DFT results

- gaseous LaBr3⁺, doublet, cation of: lanthanum tribromide: ωB97X-D3(BJ) shortest La-Br distance (center to ligand) 2.635 Å, longest La-Br distance (center to ligand) 2.786 Å, smallest Br-La-Br angle 62 degrees, largest Br-La-Br angle 109 degrees